Computed values

HSE06 gives Cu3K3P2 in R-3m, no. 166 a net moment of 0.00 μB/atom.
r2SCAN+rVV10 predicts that lutetium oxyhydride in P42/mmc, no. 131 has a net moment of 0.00 μB/atom.
HSE06 predicts that Ag3Lu5F18 in P-6, no. 174 has a net moment of 0.00 μB/atom.
r²SCAN gives NaCdF3 in Pna21 a net moment of 0.00 μB/atom.
PBE predicts that NaAuTe in P63/mmc has a net moment of 0.00 μB/atom.
PBEsol gives InFe3V2 in P-3m1, no. 164 a net moment of 0.00 μB/atom.
r2SCANh gives CoCu2O4 in P-1, no. 2 a net moment of 0.00 μB/atom.
r²SCAN gives NbHg in P4/nmm a net moment of 0.00 μB/atom.
r²SCAN predicts that BiBaF5 in P4/nmm, no. 129 has a net moment of 0.00 μB/atom.
r²SCAN predicts that Li2Sb in P-62c, no. 190 has a net moment of 0.00 μB/atom.
r2SCAN+rVV10 predicts that Ni2KP2 in I4/mmm, no. 139 has a net moment of 0.00 μB/atom.
r²SCAN predicts that Ni2Ta4N in Fd-3m, no. 227 has a net moment of 0.00 μB/atom.